Compound  Symmetry  System  Method  Remark  Result
VTi3C3N  R3m, rhombohedral  As_N, site fraction 1/4  DFT (r2SCAN)  -  lattice constant a 3.063 Å; c 29.82 Å; mean distance between the dopant and its 6 nearest neighbours 2.354 Å; change in cell volume per atom 4.755 %
In4Al2NP5  Pm, monoclinic  Ge_P (site 4 of 5), site fraction 1/10  DFT (r2SCAN)  -  substitution energy 1.77 eV
Zr2Ni3Sn2  R3m, rhombohedral  -  PET-OMat-S (machine-learned potential)  without LO-TO splitting  highest phonon wavenumber at q = 0 (without LO–TO splitting) 206 cm⁻¹
PtMn  P4/mmm, tetragonal  W_Mn, site fraction 1/16  WC  not the ground state  DOS within ~0.4 eV of EF 0.787 states/eV per atom; degree of spin polarisation around EF 10.97 %; total spin moment per cell 58.92 μ_B; largest on-site spin moment 3.639 μ_B
MgZnGa  P-6m2, hexagonal  (11-20)-oriented surface, 6.5 Å slab  DFT (PBEsol)  -  DOS within ~0.2 eV of EF 0.399 states/eV per atom
BeHg3S4  I-42m, tetragonal  (100)-oriented surface, 14.0 Å slab  r²SCAN+D3(BJ)  -  VBM depth below vacuum 6.53 eV
LiSrAs  Pnma, orthorhombic  (010)-oriented surface, 9.0 Å slab  r²SCAN+rVV10  -  VBM depth below vacuum 3.19 eV
Li3IrO4  P-1, triclinic  neutral V_Li (site 1 of 2), 32 atoms/cell  DFT (PBEsol)  doubtful  total spin moment per cell 0.485 μ_B; largest on-site spin moment 0.701 μ_B
TiAgAl2  P4/mmm, tetragonal  neutral Ti_Al, 32 atoms/cell  hybrid DFT (HSE06)  -  DOS within ~0.4 eV of EF 0.381 states/eV per atom
MgLaIrGe2  I-4m2, tetragonal  (100)-oriented surface, 8.3 Å slab  hybrid DFT (HSE06)  -  computed energy gap 0.00 eV
LaPtAs  P-6m2, hexagonal  Hf_La, site fraction 1/12  DFT (r2SCAN)  -  DOS within ~0.4 eV of EF 0.356 states/eV per atom
TiVO4  Imm2, orthorhombic  (010)-oriented surface, 5.6 Å slab  PBEsol+SOC  -  magnetization M 0.14 μB/atom
PtPd9Sn2  P4/mmm, tetragonal  Bi_Sn, site fraction 1/4  DFT (r2SCAN)  -  substitution energy 1.08 eV
Na2CdBr4  Cmmm, orthorhombic  neutral Na_Cd, 28 atoms/cell  DFT (r2SCAN)  -  total spin moment per cell 1 μ_B; largest on-site spin moment 0.102 μ_B
Ta2NbCo2Mo4  C2/m  -  DFT (PBEsol)  -  DOS within ~0.4 eV of EF 0.929 states/eV per atom; degree of spin polarisation around EF -7.12 %; largest on-site spin moment 1.004 μ_B
Mg3Sc4Hf  P4/mmm, tetragonal  (110)-oriented surface, 6.8 Å slab  DFT (r2SCAN)  -  DOS within ~0.2 eV of EF 1.325 states/eV per atom
Nb2Mo3  R-3m, rhombohedral  neutral V_Nb, in the niobium-rich limit, using a cell of 35 atoms  SevenNet-0 (machine-learned potential)  -  formation energy 2.79 eV
MgY4Zn2Al  R-3m  -  DFT (PBEsol)  -  formation energy from the elements -0.29 eV atom⁻¹
Zr6RuTe2  P31m, trigonal  -  EV93  -  DOS within ~0.4 eV of EF 0.800 states/eV per atom
ZrWMo2S8  P-6m2, hexagonal  Cr_Mo, site fraction 1/6  r²SCAN+rVV10  -  lattice constant a 3.256 Å; c 24.75 Å; mean distance between the dopant and its 6 nearest neighbours 2.346 Å; change in cell volume per atom -0.718 %
Mg2RhAl3  P6_3/mmc, hexagonal  -  hybrid DFT (HSE06)  -  computed energy gap 0.00 eV
W3MoSSe7  Pm  neutral W-on-Se antisite (site 4 of 7), 24-atom cell, from the pure elements  r²SCAN+rVV10  -  formation energy 6.17 eV
RaBr4  P-1, triclinic  -  DFT (PBEsol)  -  computed energy gap 1.82 eV
Al7P2As5  I-4m2, tetragonal  -  DFT (r2SCAN)  -  lattice constant a 3.974 Å; c 39.33 Å